Computed values

| crystal | space group | system | functional | remark | γ_surf [J m⁻²] | lab value |
|---|---|---|---|---|---|---|
| NbMo2 | P-3m1 | (10-10) surface, 7.7 Å film | WC | doubtful: it includes the strain energy of another functional's geometry | 3.2 | - |
| TiMo | Cmmm | (100) face, 9.4 Å film | r2SCAN | doubtful: it includes the strain energy of another functional's geometry | 2.6 | - |
| SiC | P-6m2 | (11-20) face, 10.8 Å film | PET-OMat-S (machine-learned potential) | - | 2.1 | SiC (phase not stated): mean surface energy = 2.8 J/m² (ceramic) |
| ZrGeO4 | I41/a | (001) surface, 13.2 Å film | rigid-ion Morse (force field) | - | 1.5 | - |
| InAlSb2 | R3m | (11-20) face, 4.5 Å film | PET-OMAD-S+D3(BJ) (machine-learned potential) | - | 0.7 | - |
| AgCuAl | C2/m | (100) face, 19.7 Å film | PET-OMat-S (machine-learned potential) | - | 1.1 | - |
| CsLiTeO4 | I-4 | (100) surface, 6.0 Å film | PBE | - | 0.2 | - |
| SrCdSi3 | I4mm | (100) face, 7.0 Å film | r2SCAN+D4 | doubtful: it includes the strain energy of another functional's geometry | 0.6 | - |
| NaSi2N3 | Cmc21 | (110) face, 14.3 Å film | CHGNet 0.3.0 (machine-learned potential) | - | 1.1 | - |
| Pb2SnS3 | P21/m | (010) face, 6.3 Å film | TPSS | doubtful: it includes the strain energy of another functional's geometry | 0.4 | - |
| Zr2N | P42/mnm | (100) face, 5.4 Å film | r2SCAN | - | 2.4 | - |
| TiMnGa2 | Pmmm | (110) face, 8.8 Å film | MACE-MPA-0 (machine-learned potential) | - | 1.3 | - |
| Al3PAs2 | Imm2 | (010) face, 18.0 Å film | PW91 | doubtful: it includes the strain energy of another functional's geometry | 0.7 | - |
| Pb3SSe2 | Immm | (010) face, 12.1 Å film | r2SCAN | - | 0.2 | - |
| Au3Cd | Pm-3m | (111) surface, 7.3 Å film | PET-MAD-S 1.6 (machine-learned potential) | - | 0.8 | - |
| Al2AsSb | R3m | (11-20) face, 8.4 Å film | PBEsol | - | 0.6 | - |
| fcc Zr | - | (001) face, 8.9 Å film | PBEsol | - | 1.6 | Zr (α (hcp), P63/mmc): mean surface energy = 1.9 J/m² |
| LaSbTe | P4/nmm | (100) face, 6.5 Å film | PBE | doubtful: it includes the strain energy of another functional's geometry | 0.8 | - |
| antifluorite K2PtCl6 | Fm-3m | (110) face, 10.3 Å film | PET-OMat-S (machine-learned potential) | - | 0.1 | - |
| L12 Fe3Ni | Pm-3m | (111) face, 4.0 Å film | MEAM (force field) | - | 2.0 | - |
| EuB6 | Pm-3m | (110) face, 8.8 Å film | PBEsol | - | 3.2 | - |
| C11b WSi2 | - | (001) face, 11.7 Å film | PBEsol | - | 2.8 | - |
| GaSb | I-4m2 | (100) face, 11.1 Å film | PBE | - | 0.2 | - |
| Au2AgSn | P-6m2 | (11-20) face, 8.3 Å film | MACE-MPA-0 (machine-learned potential) | - | 0.5 | - |